Simulation summary

At the rev-vdW-DF2 level, atomic Al adsorbed on Al/Ni-terminated NiAl(110) precovered with 6.4 O per nm² (0.94 nm² cell) (remark: the search may have missed a lower arrangement of the layer) shows a d(Al_ads–Ni_surf), shortest of 2.65 Å and a shortest Al_ads–Al_surf distance of 2.74 Å.
At the rev-vdW-DF2 level, Al(acac) adsorbed on Ni(111) (acac: acetylacetonate) shows a d(Al_ads–Ni_surf), shortest of 2.33 Å, a longest C–C bond in the adsorbed species of 1.49 Å, an intra-adsorbate Al–O bond length of 1.83 Å and an intra-adsorbate C–O bond length of 1.30 Å.